MS-B86bl run on GaInPd₂Ca (100) surface [P4/nmm, tetragonal], thickness t = 4.3 Å finished: electronic DOS in a window of about ±0.2 eV centered on the Fermi energy = 0.486 states/eV per atom
hybrid DFT (HSE06) run on CoSeS [P3m1, trigonal] finished: electronic DOS in a window of about ±0.2 eV centered on the Fermi energy = 0.350 states/eV per atom, average band velocity magnitude at E_F = 6.603 10⁵ m/s
DFT (r2SCAN) run on KSO₄ [P1̄, triclinic], neutral O vacancy (site 1 of 4), supercell size: 24 atoms, reference: pure elements finished: formation energy E_f = -0.58 eV
PET-OMat-S (machine-learned potential) run on Sn₃AgHf₅ [P6₃/mcm, hexagonal], substitutional Y on the Hf site (7-fold site), substitution level 1/20 finished: substitutional energy = -0.43 eV
DFT-PBEsol run on Sc₆SiAs₂Se₃ [C2/m, monoclinic], neutral As vacancy, supercell size: 36 atoms finished: electronic DOS in a window of about ±0.4 eV centered on the Fermi energy = 0.374 states/eV per atom
r2SCAN+SOC run on MoAs₂ [C2/m, monoclinic], substitutional Ca on the Mo site, substitution level 1/12 (remark: doubtful: it includes the strain energy of another functional's geometry) finished: substitutional energy = 0.42 eV
DFT (LDA) run on 2H-CrS2 [P63/mmc], Bi substituting for Cr, 1 in 8 finished: net spin magnetisation per cell = 0.943 μB, maximum site-projected spin moment = 0.340 μB
DFT (r2SCAN) run on Ti5C4O [Immm] finished: formation energy per atom = -1.45 eV atom⁻¹
DFT (r2SCAN) run on Y₅GeTe₄ (001) surface [I4/m, tetragonal], thickness t = 12.0 Å finished: average nearest-neighbor distance = 2.921 Å, distance between the top and bottom atomic planes of the slab = 9.656 Å, smallest interatomic separation = 2.780 Å
hybrid DFT (HSE06) run on TiPtNiZn [I-4m2], (100) surface, 3.8 Å film finished: calculated bandgap energy = 0.00 eV
DFT-PBEsol run on FeUAs₂ [P4/nmm, tetragonal] (remark: doubtful) finished: maximum site-projected spin moment = 0.280 μB
LAK run on Ga₄SnS₇ [Pc, monoclinic] finished: calculated widest DOS gap near the Fermi level E_F = 2.995 eV, calculated E_LUMO − E_HOMO = 2.995 eV [experiment: band gap = 3.1 eV (monoclinic)]
DFT-PBEsol run on CoMn2S4 [C2/m] (remark: not the ground state) finished: incompressibility = 118 GPa
r2SCAN+rVV10 run on VMnInF₆ (112̄0) surface [P312, trigonal], thickness t = 8.2 Å finished: IP = 5.26 eV
DFT (r2SCAN) run on hexagonal Sb₂Te [P3̄m1, trigonal], substitutional S on the Te site (3-fold site), substitution level 1/12 (remark: doubtful) finished: electronic DOS in a window of about ±0.4 eV centered on the Fermi energy = 0.155 states/eV per atom
DFT (r2SCAN) run on Ru₂NbZr [Fm3̄m, cubic] finished: electronic DOS in a window of about ±0.2 eV centered on the Fermi energy = 0.848 states/eV per atom, average band velocity magnitude at E_F = 3.691 10⁵ m/s